Simulation summary

## In3Sb3SeS5Te3, freestanding sheet
DFT (LDA) results
remark: doubtful
electron affinity (EA): 5.38 eV

## SnZrS2Se2, sheet
PET-OMAD-S (machine-learned potential) results
highest phonon frequency at q = 0 for the cell used in the calculation: 315.3 1/cm

## PtSn4 in Ccce, no. 68
DFT-PBEsol results
density of states N(E) averaged over approximately EF ± 0.2 eV: 0.343 states/eV per atom

## PdNiSi in P-62m, no. 189, substitutional Ge on the Si site (next to 3 Ni and 6 Pd), doped with 16.7% germanium
DFT (r2SCAN) results
unit-cell parameter a: 6.112 Å
lattice parameter c: 3.510 Å
average distance from the dopant site to its 9 nearest neighbors: 2.531 Å
volume change per atom: 1.243 %

## WTiC2 (10-10) surface in R-3m, no. 166, film thickness 5.3 Å
DFT-PBEsol results
workfunction: 4.26 eV

## Hf3ZrO8 in I-42m, neutral Hf vacancy (site 2 of 2), 24-atom cell, from the pure elements
PET-OMat-S+D3(BJ) (machine-learned potential) results
E_f: 16.74 eV

## Si6CGe5 in P3m1, no. 156
DFT (r2SCAN) results
density of states N(E) averaged over approximately EF ± 0.4 eV: 0.053 states/eV per atom

## Hf2ZrS3Se3, neutral Se vacancy (next to 1 Hf and 2 Zr) in a sheet, 27-atom cell
DFT-PBEsol results
workfunction: 4.96 eV